We ran r²SCAN ΔSCF on r²SCAN+rVV10 geometries on a Ta atom (bonded to 5 Cl, and to O of the surface) of intact adsorbed TaCl5 on clean MgO(100) slab (surface concentration Γ = 0.71 nm⁻²) (remark: not checked against measurements; a bond of the surface opens; less sure for a transition metal in a compound) and found that its initial-state part of the Ta 4f7/2 shift (relative to Ta bonded to 5 Cl in gaseous TaCl5) is -1.31 eV.